SrMgNiH4 (P213); r2SCAN; average on-site force constant of Sr 70 N/m; average on-site force constant of Mg 101 N/m; average on-site force constant of Ni 219 N/m; average on-site force constant of H 66 N/m
RbAsO2 (Pbcm); r2SCAN; average on-site force constant of Rb 44 N/m; average on-site force constant of As 404 N/m; average on-site force constant of O 204 N/m
SnSe (P21/m); r²SCAN+rVV10; average on-site force constant of Sn 63 N/m; average on-site force constant of Se 73 N/m
IrGeP (Pmn21); r2SCAN; average on-site force constant of Ir 306 N/m; average on-site force constant of Ge 194 N/m; average on-site force constant of P 248 N/m
Rb3Mo2Br9 (P63/mmc); r²SCAN+U+rVV10; average on-site force constant of Rb 16 N/m; average on-site force constant of Mo 216 N/m; average on-site force constant of Br 68 N/m
Sr2ZnBiAs (P21/m); r²SCAN+rVV10; average on-site force constant of Sr 61 N/m; average on-site force constant of Zn 88 N/m; average on-site force constant of Bi 73 N/m; average on-site force constant of As 116 N/m
Y2ScAlO6 (P21/c); r2SCAN; average on-site force constant of Y 227 N/m; average on-site force constant of Sc 311 N/m; average on-site force constant of Al 289 N/m; average on-site force constant of O 200 N/m
Y2FeAlO6 (P21/c); r²SCAN+U; average on-site force constant of Y 229 N/m; average on-site force constant of Fe 269 N/m; average on-site force constant of Al 296 N/m; average on-site force constant of O 202 N/m
BaCa2RhO5 (Immm); r2SCAN; average on-site force constant of Ba 87 N/m; average on-site force constant of Ca 131 N/m; average on-site force constant of Rh 559 N/m; average on-site force constant of O 159 N/m
BaMg3Sn2 (C2/m); r2SCAN; average on-site force constant of Ba 43 N/m; average on-site force constant of Mg 57 N/m; average on-site force constant of Sn 77 N/m
Pt3O4 (Pm-3n); r2SCAN; average on-site force constant of Pt 453 N/m; average on-site force constant of O 295 N/m
Ga2Te2Se (Cc); r²SCAN+rVV10; average on-site force constant of Ga 133 N/m; average on-site force constant of Te 111 N/m; average on-site force constant of Se 118 N/m
BaPdRhO6 (P312); r2SCAN; average on-site force constant of Ba 72 N/m; average on-site force constant of Pd 548 N/m; average on-site force constant of Rh 579 N/m; average on-site force constant of O 198 N/m
BaErCuSe3 (Cmcm); r²SCAN+rVV10; average on-site force constant of Ba 67 N/m; average on-site force constant of Er 122 N/m; average on-site force constant of Cu 57 N/m; average on-site force constant of Se 105 N/m
Ba5(BO3)3(CN) (C2221); r2SCAN; average on-site force constant of Ba 106 N/m; average on-site force constant of B 592 N/m; average on-site force constant of C 597 N/m; average on-site force constant of O 267 N/m; average on-site force constant of N 588 N/m
BaLa2ZnO5 (I4/mcm); r2SCAN; average on-site force constant of Ba 86 N/m; average on-site force constant of La 197 N/m; average on-site force constant of Zn 195 N/m; average on-site force constant of O 123 N/m
ordered CdSiAs0.5P1.5 (C2); r2SCAN; average on-site force constant of Cd 95 N/m; average on-site force constant of Si 227 N/m; average on-site force constant of As 179 N/m; average on-site force constant of P 188 N/m
MnSc2HfS6 (R3); r2SCAN; average on-site force constant of Mn 65 N/m; average on-site force constant of Sc 127 N/m; average on-site force constant of Hf 174 N/m; average on-site force constant of S 117 N/m
Tb2Co(SO4)2(TeO3)2 (P-1); r²SCAN+U; average on-site force constant of Tb 212 N/m; average on-site force constant of Co 191 N/m; average on-site force constant of Te 491 N/m; average on-site force constant of S 1232 N/m; average on-site force constant of O 303 N/m
LiBC2O4F2·2H2O (P21/c); r²SCAN+rVV10; average on-site force constant of Li 61 N/m; average on-site force constant of H 287 N/m; average on-site force constant of B 580 N/m; average on-site force constant of C 905 N/m; average on-site force constant of O 523 N/m; average on-site force constant of F 235 N/m
ordered ZnSiSb0.5As1.5 (C2); r2SCAN; average on-site force constant of Zn 103 N/m; average on-site force constant of Si 197 N/m; average on-site force constant of Sb 174 N/m; average on-site force constant of As 173 N/m
K2NaAlAs2 (Ibam); r²SCAN+rVV10; average on-site force constant of K 29 N/m; average on-site force constant of Na 48 N/m; average on-site force constant of Al 125 N/m; average on-site force constant of As 97 N/m
MgSe2 (Pnnm); r2SCAN; average on-site force constant of Mg 75 N/m; average on-site force constant of Se 119 N/m
Cs2KFe(CN)6 (P21/c); r2SCAN; average on-site force constant of Cs 21 N/m; average on-site force constant of K 41 N/m; average on-site force constant of Fe 500 N/m; average on-site force constant of C 705 N/m; average on-site force constant of N 610 N/m
CsK(ClO4)2 (R-3m); r2SCAN; average on-site force constant of Cs 26 N/m; average on-site force constant of K 39 N/m; average on-site force constant of Cl 1325 N/m; average on-site force constant of O 345 N/m
Ba2ZnWO6 (Fm-3m); r2SCAN; average on-site force constant of Ba 114 N/m; average on-site force constant of Zn 102 N/m; average on-site force constant of W 606 N/m; average on-site force constant of O 184 N/m
NaPdPS4 (I4/mcm); r2SCAN; average on-site force constant of Na 17 N/m; average on-site force constant of Pd 216 N/m; average on-site force constant of P 373 N/m; average on-site force constant of S 161 N/m
Zr5Sn3Si (P63/mcm); r2SCAN; average on-site force constant of Zr 149 N/m; average on-site force constant of Sn 137 N/m; average on-site force constant of Si 171 N/m
MnGaCr4S8 (F-43m); r2SCAN; average on-site force constant of Mn 123 N/m; average on-site force constant of Ga 134 N/m; average on-site force constant of Cr 178 N/m; average on-site force constant of S 142 N/m
Cs2Mn3Se4 (Ibam); r²SCAN+rVV10; average on-site force constant of Cs 29 N/m; average on-site force constant of Mn 107 N/m; average on-site force constant of Se 99 N/m
tetragonal double perovskite Cs2AgAuCl6; r²SCAN+rVV10; average on-site force constant of Cs 21 N/m; average on-site force constant of Ag 98 N/m; average on-site force constant of Au 247 N/m; average on-site force constant of Cl 67 N/m
HgInPSe (R3m); r²SCAN+rVV10; average on-site force constant of Hg 74 N/m; average on-site force constant of In 137 N/m; average on-site force constant of P 166 N/m; average on-site force constant of Se 111 N/m